4H-SiC (P63mc), La on C's site, 4H polytype, hexagonal (h) C site, charge +2, 1 unpaired electron, La relaxed off the site, no free-carrier scattering, 1e20 defects/cm³ | r2SCAN + T-matrix and Boltzmann transport (remark: this method missed its lab check on dopants that give free carriers; the defect's scattering is probably a little low; leaves out scattering by the defect's spin or reorientation) | phonon thermal conductivity normal to the c-axis at 300 K 119 W/(m K) | lattice thermal conductivity along the c axis at 300 K 107 W/(m K)